Q: What does HSE06@PBE give for the (110) surface of cubic AlP (film 15.5 angstroms in thickness)?
A: The theoretical lowest direct band-gap energy E_dir is 2.416 eV.
Measurements on bulk AlP (zincblende, F-43m) find a smallest direct gap of 3.62 eV (300 K, excitonic gap, photoluminescence).